DFT results

crystal  space group  system  method  calculated smallest direct gap [eV]
ZnCdS$_2$  P3m1  (10$\bar{1}$0)-plane biaxial strain: +1%  HSE06@PBE  2.227
NaLiO  P4/nmm  -  GGA-PBEsol  3.356